C16H22CuN4O10 (space group P-1, No. 2) / r2SCAN+rVV10 / spacing between the uppermost valence band and the next one of like spin: 0.24 eV / depth of the opposite-spin valence-band top below the VBM: 0.23 eV
C12H8Cl2MnN4 (space group P21/c, No. 14) / r2SCAN+rVV10 / spacing between the uppermost valence band and the next one of like spin: 0.00 eV
Cs2USeBr5 (space group I4mm) / r2SCAN+U / spacing between the uppermost valence band and the next one of like spin: 0.00 eV
LiCaUF8 (space group I-4, No. 82) / r2SCAN+U / spacing between the uppermost valence band and the next one of like spin: 1.82 eV / depth of the opposite-spin valence-band top below the VBM: 1.89 eV
CuMo3O10·H2O (space group Pnma, No. 62) / r2SCAN meta-GGA / spacing between the uppermost valence band and the next one of like spin: 0.00 eV
CsRb2CeF6 (space group P21/c, No. 14) / r2SCAN+U / spacing between the uppermost valence band and the next one of like spin: 0.00 eV
Gd4Hf3O12 (space group P-1, No. 2) / r2SCAN meta-GGA / spacing between the uppermost valence band and the next one of like spin: 0.00 eV
Cs3EuF6 (space group R-3m, No. 166) / r2SCAN meta-GGA / spacing between the uppermost valence band and the next one of like spin: 0.00 eV / depth of the opposite-spin valence-band top below the VBM: 1.84 eV
Ca2FeAl2Si3O12(OH) (space group P21/m) / r2SCAN+U / spacing between the uppermost valence band and the next one of like spin: 0.13 eV
Ag2TcCl6 (space group R-3, No. 148) / r2SCAN+rVV10 / spacing between the uppermost valence band and the next one of like spin: 0.00 eV
MgNiP2O7 (space group P-1, No. 2) / r2SCAN+U / spacing between the uppermost valence band and the next one of like spin: 0.00 eV
Ba6Ti5S15F (space group C2221) / r2SCAN meta-GGA / spacing between the uppermost valence band and the next one of like spin: 0.00 eV
NiGaCrO4 (space group Imma) / r2SCAN+U / spacing between the uppermost valence band and the next one of like spin: 0.24 eV
Cu2MnHfS4 (space group I-42m, No. 121) / r2SCAN meta-GGA / spacing between the uppermost valence band and the next one of like spin: 0.00 eV
CrSbF4 (space group Pmn21, No. 31) / r2SCAN+U / spacing between the uppermost valence band and the next one of like spin: 0.00 eV
SrGaOsO5 (space group C2/c) / r2SCAN meta-GGA / spacing between the uppermost valence band and the next one of like spin: 0.00 eV
Fe3Ga2Si3 (space group P-1, No. 2) / r2SCAN meta-GGA / spacing between the uppermost valence band and the next one of like spin: 0.31 eV
Mg3Al7Si4O22 (space group Amm2) / r2SCAN meta-GGA / spacing between the uppermost valence band and the next one of like spin: 0.59 eV / depth of the opposite-spin valence-band top below the VBM: 0.60 eV
EuAsO2Cl (space group P21/m, No. 11) / r2SCAN meta-GGA / spacing between the uppermost valence band and the next one of like spin: 0.00 eV
Ca2UF8 (space group I4/mmm, No. 139) / r2SCAN+U / spacing between the uppermost valence band and the next one of like spin: 0.00 eV
Tl2Cu3PdF12 (space group C2, No. 5) / r2SCAN meta-GGA / spacing between the uppermost valence band and the next one of like spin: 0.00 eV
Cu2FeOCl2 (space group Cmc21, No. 36) / r2SCAN+U / spacing between the uppermost valence band and the next one of like spin: 0.09 eV
Sr2ScUO6 (space group P21/c) / r2SCAN+U / spacing between the uppermost valence band and the next one of like spin: 0.00 eV / depth of the opposite-spin valence-band top below the VBM: 1.29 eV
Cs2BaMnBr6 (space group Fm-3m, No. 225) / r2SCAN+U+rVV10 / spacing between the uppermost valence band and the next one of like spin: 0.00 eV
GdSBr (space group P21/c, No. 14) / r2SCAN+rVV10 / spacing between the uppermost valence band and the next one of like spin: 0.00 eV
LiGdPtSn (space group F-43m, No. 216) / r2SCAN meta-GGA / spacing between the uppermost valence band and the next one of like spin: 0.17 eV
Ra2FeSbO6 (space group Fm-3m, No. 225) / r2SCAN+U / spacing between the uppermost valence band and the next one of like spin: 0.01 eV
Sc2HfVO6 (space group R3, No. 146) / r2SCAN+U / spacing between the uppermost valence band and the next one of like spin: 0.01 eV
Li3ZrV2S6 (space group C2/m, No. 12) / r2SCAN meta-GGA / spacing between the uppermost valence band and the next one of like spin: 0.11 eV
V2O3F3 (space group P1, No. 1) / r2SCAN+U / spacing between the uppermost valence band and the next one of like spin: 0.17 eV
melilite-type Sr2CoGe2O7 / r2SCAN+U / spacing between the uppermost valence band and the next one of like spin: 0.27 eV
TlSrCrCl6 (space group P-31c, No. 163) / r2SCAN+U+rVV10 / spacing between the uppermost valence band and the next one of like spin: 0.22 eV